DFT results

Within r2SCAN shifted to the HSE06 gap, LiLaAmSbO6 (P-1) is found to have a refractive index at long wavelengths of 1.95, an electronic permittivity of 3.79, a refractive index at 589 nm of 1.98, a birefringence at long wavelengths of 0.020, a birefringence at 589 nm of 0.030 and a Abbe number of 31. La2TiVO6 (P21/c) was studied in DFT-HSE06, where its theoretical least direct gap equals 1.82 eV. Within r2SCAN+rVV10, PdGeS3 (C2/m) is found to have a distance to the next valence band of 0.11 eV. Within r2SCAN+rVV10, C8H16N2S4 (P21/c) is found to have an electron density of states mass of 6.1 m_e, an effective density of conduction states at 300 K of 3.8e+20 per cm³, a distance to the next conduction band of 0.00 eV, a hole mass of 17 m_e, a hole density of states mass of 14 m_e and an effective density of valence states at 300 K of 1.3e+21 per cm³. TlNdP4O12 (P21/c) was studied in DFT-r2SCAN, where its mean Bader basin volume (Tl) equals 32.2 Å³, its mean Bader basin volume (Nd) equals 15.9 Å³, its mean Bader basin volume (P) equals 2.9 Å³ and its mean Bader basin volume (O) equals 15.8 Å³. Within r2SCAN+rVV10, C14H12Cl2N2O2Os (C2/c) is found to have a cohesive energy with spin-orbit coupling of 5.16 eV/atom. Pd3CuZn12 (P4/mmm) was studied in DFT-r2SCAN, where its width of hyperbolic range equals 0.00 eV and its mean interband ε2 from 800 to 2500 nm equals 19. CaPbZn2F8 (I-4) was studied in r2SCAN + SOC, where its r2SCAN gap with the coupling equals 5.09 eV. BaZrF6 (Cmme) was studied in DFT-r2SCAN, where its electron mass (along a) equals 6.9 m_e, its electron mass (along b) equals 7.8 m_e and its electron mass (along c) equals 33 m_e. Tl2TeI2Br4 (I4/m) was studied in r2SCAN+rVV10, where its quadrupole coupling size (I) equals 820 MHz, its highest NQR line (I) equals 246 MHz, its field gradient Vzz (Br) equals 36.1 ×10²¹ V/m², its field gradient's asymmetry (Br) equals 0.17, its quadrupole coupling size (Br) equals 269 MHz and its highest NQR line (Br) equals 135 MHz. Cu2Mn2O7 (C2/c) was studied in r2SCAN+U, where its quadrupole coupling size (Mn) equals 18.4 MHz and its highest NQR line (Mn) equals 5.29 MHz. C15H9NO3 (P-1) was studied in r2SCAN+rVV10 shifted to the HSE06 gap, where its refractive index at 589 nm (at 3° from a) equals 1.58, its refractive index at 589 nm (at 11° from b) equals 2.16 and its refractive index at 589 nm (at 35° from c) equals 2.40. Cs3Mg2CdF9 (P-3m1) was studied in DFT-r2SCAN, where its nearest neighbours (Mg–F) equals 2.04 Å, its nearest neighbours (Cd–F) equals 2.28 Å and its nearest neighbours (Cs–F) equals 3.00 Å. ScTi5Co6 (Immm) was studied in DFT-r2SCAN, where its volume equals 13.7 Å³/atom. Within DFT-r2SCAN, Rh2HfGe (I4/mmm) is found to have an interband ε2 (3 eV) of 22 and an interband ε2 (5 eV) of 15. Mg4PdSb (C2/c) was studied in DFT-r2SCAN, where its absorption of a small sphere in water (400 to 700 nm) equals 15 μm²/μm³ and its absorption of a small sphere in water (700 to 1350 nm) equals 4.0 μm²/μm³. Within DFT-r2SCAN, Mg2Zn3Ga4 (Fmmm) is found to have a unscreened plasma energy of free electrons of 7.88 eV, a least unscreened plasma energy over polarisations of 6.86 eV, a lowest plasmon of 13.15 eV, a plasmonic quality −ε1/ε2 at 633 nm of 1.6, a sunlight absorbed by an opaque piece of 14 % and a daylight through a 10 nm film of 10 %. AgAu4Bi (P6/mmm) was studied in DFT-HSE06, where its theoretical band gap with spin-orbit coupling equals 0.00 eV. Within DFT-r2SCAN, Ba3PuTi2O9 (P-3m1) is found to have a distance to the next valence band of its spin of 0.02 eV. Within DFT-r2SCAN, Sr2RhAgC (P4/mmm) is found to have a field gradient Vzz (Sr) of -12.7 ×10²¹ V/m², a field gradient's asymmetry (Sr) of 0.15, a quadrupole coupling size (Sr) of 93.3 MHz, a highest NQR line (Sr) of 15.5 MHz, a field gradient Vzz (Rh) of -26.2 ×10²¹ V/m² and a field gradient's asymmetry (Rh) of 0.00. KLiWF6 (C2/c) was studied in r2SCAN+U, where its mean Bader basin volume (K) equals 20.4 Å³, its mean Bader basin volume (Li) equals 3.0 Å³, its mean Bader basin volume (W) equals 11.6 Å³ and its mean Bader basin volume (F) equals 16.3 Å³. Within DFT-r2SCAN, LaNiPdZn (R3m) is found to have an electrons per atom (filled shells, Pd 4d) of 9.4, a band centre from the Fermi level (filled shells, Pd 4d) of -3.46 eV, an electrons per atom (filled shells, Zn 3d) of 10 and a band centre from the Fermi level (filled shells, Zn 3d) of -7.30 eV. Rb6NpO6 (R-3) was studied in r2SCAN+U, where its mean Bader charge (Rb) equals 0.81 e, its mean Bader charge (Np) equals 2.74 e and its mean Bader charge (O) equals -1.27 e. Within DFT-r2SCAN, YPd5Ga2 (Immm) is found to have an electrons per atom (filled shells, Ga 4p) of 2.1 and a band centre from the Fermi level (filled shells, Ga 4p) of -3.53 eV. Within r2SCAN + SOC, KAlS2 (C2/c) is found to have a valence spin splitting of 0.00 meV, a valence spin splitting coefficient α of 0.00 eV Å, a conduction spin splitting of 0.00 meV and a conduction spin splitting coefficient α of 0.00 eV Å. Within DFT-r2SCAN, SrAg7Zn5 (Imm2) is found to have a permittivity at 633 nm (ε1) of -20 and a permittivity at 633 nm (ε2) of 12. Ag2HgSnSe2S2 (C2) was studied in r2SCAN+rVV10, where its field gradient Vzz (S) equals 10.7 ×10²¹ V/m², its field gradient's asymmetry (S) equals 0.68, its quadrupole coupling size (S) equals 18.0 MHz and its highest NQR line (S) equals 9.66 MHz. TiV3Mo4 (P4/mmm) was studied in DFT-r2SCAN, where its states at the Fermi level equals 1.05 per eV per atom. Within r2SCAN+rVV10, La6GeAs3P2 (C2/m) is found to have a states at the Fermi level of 0.47 per eV per atom. CePaV2O8 (C2) was studied in r2SCAN+U, where its electron mass (at 4° from a) equals 8.7 m_e, its electron mass (along b) equals 31 m_e and its electron mass (at 4° from the normal to the ab plane) equals 48 m_e. La2RhAu3Al4 (P-4m2) was studied in DFT-r2SCAN, where its width of hyperbolic range equals 0.00 eV and its mean interband ε2 from 800 to 2500 nm equals 36. Within DFT-r2SCAN, MgNiRh2 (P4/mmm) is found to have a net moment of 0.00 μB/atom.